* gaseous FeH(CO)4, name: tetracarbonylhydridoiron: ωB97X-D3(BJ) largest C-Fe-H angle 172 degrees